Task: estimate the GGA-PBEsol result for randomly placed Si atoms on Co sites in Co in P63/mmc (6.2 per 100 lattice sites, begun with parallel moments).
Answer: N(EF) 0.87 states/(eV atom)

Task: estimate the r²SCAN with HSE06 band edges result for Clᵢ in α-aluminum fluoride (remark: a lower state may be missing; the carriers may be the host's own; a charge may not be stable; the guest may have taken a host atom's site).
Answer: maximum stable charge state 3 e

Q: What does optB88-vdW//rev-vdW-DF2 give for atomic H adsorbed on Ru(0001) precovered with 2.5 (EtCp) per nm² (1.59 nm² cell) (remark: the same calculation in rev-vdW-DF2 missed its lab check on clean surfaces; the clean surface's cell may differ in width)?
A: The ΔΔE_ads vs. clean surface (positive = weaker binding) is 0.08 eV.

Q: What does r²SCAN+rVV10 give for the reaction Hf(NMe2)4 → Hf(NMe2)3* + NMe2* (Hf(NMe2)4 = tetrakis(dimethylamido)hafnium) at a full inhibitor layer of trimethoxy(propyl)silane (bound by Si(nPr)(OMe)3 → SiC5H13O2* + CH2O* + ½ H2; 2.0 per nm²) on clean W(110) surface (1.48 nm² surface unit cell) (remark: not checked against measurements; the inhibitors move aside, over an unknown barrier)?
A: The apparent activation energy relative to the separated reactants is 0.80 eV, the activation barrier from the adsorbed state is 1.69 eV, the shift of the transition-state energy by the inhibitor, inhibited less uninhibited surface, each at its best site is 4.38 eV and the adsorbed-product state energy with respect to the isolated reactants is 0.10 eV.

Task: estimate the B3LYP-D4/C-PCM result for GeH(SiH₃)₂-H + OH⁻ (aqueous Ge-H cleavage, SiGe cluster model) (3 extra explicit H2O, [etchant] = 1 M, direct route, no adduct) (remark: this method missed its lab check; ωB97M-V's barriers for Ge and SiGe are far above those from measured etch rates).
Answer: Gibbs energy change at 25 °C on going from the structure at the foot of the ωB97M-V barrier to the one at its top 132.8 kJ mol⁻¹

Task: estimate the r²SCAN + defect scattering theory result for off-center Cl on the Al site in Al₂Lu in Fd-3m, No. 227 (remark: not checked against measurements).
Answer: dρ_0/dc (c → 0) 30.4 μΩ cm per at.%

Q: What does HSE06//r²SCAN+rVV10 give for OH-terminated a-Al₂O₃ (rearranged) after substitution of F for 3.6 OH per nm² (surface unit cell of 1.11 nm²) (remark: a rebuilt layer, which a real surface needn't reach; one patch of a glass that a learned potential made)?
A: The shift of the vacuum level from the unmodified surface, relative to the potential deep in the slab is 1.26 eV.

Q: What does RPBE give for Si substituting for Ni at the metastable form of the coincidence interface of Si-terminated NiSi2(111) with N-terminated TiN(111) (interface area per antisite atom 0.88 nm², commensurate at 7:12 surface cells, 10.9° twist, TiN strains -2.8% / -2.8%) (remark: not checked against measurements; an idealized interface, with no sites tried inside the TiN; the clean interface may be only metastable)?
A: The segregation energy at the most stable site, relative to a substitutional site in bulk NiSi₂ (negative = favorable segregation) is -1.94 eV.